DFT results

DFT (r2SCAN) predicts that MgLaGeF (P4/nmm) has a nearest neighbours (La–F) of 2.60 Å and a nearest neighbours (Mg–Ge) of 2.73 Å.
r²SCAN+rVV10 gives Ba₆Te₅Se (C2/m) a nearest neighbours (Ba–Se) of 3.38 Å and a nearest neighbours (Ba–Te) of 3.47 Å.
DFT (r2SCAN) gives RbUPuO6 (C2/m) a nearest neighbours (U–O) of 2.02 Å, a nearest neighbours (Pu–O) of 2.09 Å and a nearest neighbours (Rb–O) of 3.14 Å.
DFT (r2SCAN) gives TaSr₂O₄ (I4/mmm) a nearest neighbours (Ta–O) of 2.00 Å and a nearest neighbours (Sr–O) of 2.42 Å.
DFT (r2SCAN) predicts that Zn₄Ag₃Rh (P4/mmm) has a nearest neighbours (Rh–Zn) of 2.57 Å and a nearest neighbours (Ag–Zn) of 2.72 Å.
DFT (r2SCAN) gives Y6GeP2Se3 (C2/m) a nearest neighbours (Y–P) of 2.79 Å, a nearest neighbours (Y–Ge) of 2.83 Å and a nearest neighbours (Y–Se) of 2.93 Å.
r²SCAN+rVV10 predicts that GaIn₂YBr₆ (R3) has a nearest neighbours (Y–Br) of 2.78 Å, a nearest neighbours (Ga–Br) of 3.01 Å and a nearest neighbours (In–Br) of 3.28 Å.
DFT (r2SCAN) predicts that In₄PtRhSr₂ (Amm2) has a nearest neighbours (Rh–In) of 2.77 Å, a nearest neighbours (Pt–In) of 2.80 Å, a nearest neighbours (Sr–Rh) of 3.02 Å and a nearest neighbours (Sr–Pt) of 3.06 Å.
DFT (r2SCAN) gives Rh₄FeMg₂Ge (P4/mmm) a nearest neighbours (Mg–Rh) of 2.61 Å, a nearest neighbours (Rh–Ge) of 2.61 Å and a nearest neighbours (Fe–Rh) of 2.63 Å.
DFT (r2SCAN) predicts that Ba7Sr2 (P-62m) has a nearest neighbours (Ba–Sr) of 4.20 Å and a nearest neighbours (Ba–Ba) of 4.32 Å.
DFT (r2SCAN) gives In₈Au₃La₃ (C2/m) a nearest neighbours (Au–In) of 2.72 Å, a nearest neighbours (In–In) of 2.96 Å and a nearest neighbours (La–In) of 3.32 Å.
DFT (r2SCAN) predicts that GaAgCa₂ (Fm3̄m) has a nearest neighbours (Ca–Ag) of 3.18 Å and a nearest neighbours (Ca–Ga) of 3.18 Å.
DFT (r2SCAN) gives PtIr₃Sr₂Sb₄ (P4̄m2) a nearest neighbours (Ir–Sb) of 2.61 Å, a nearest neighbours (Pt–Sb) of 2.68 Å and a nearest neighbours (Sr–Ir) of 3.47 Å.
r²SCAN+U predicts that IrAlNiO₆ (P3̄1c) has a nearest neighbours (Al–O) of 1.88 Å, a nearest neighbours (Ir–O) of 1.90 Å and a nearest neighbours (Ni–O) of 2.05 Å.
DFT (r2SCAN) gives In₃Zn₃Zr₂ (Pmmm) a nearest neighbours (Zn–In) of 2.89 Å and a nearest neighbours (Zr–Zn) of 2.96 Å.
r²SCAN+U gives FeY₂O₅ (Pnma) a nearest neighbours (Fe–O) of 1.82 Å and a nearest neighbours (Y–O) of 2.27 Å.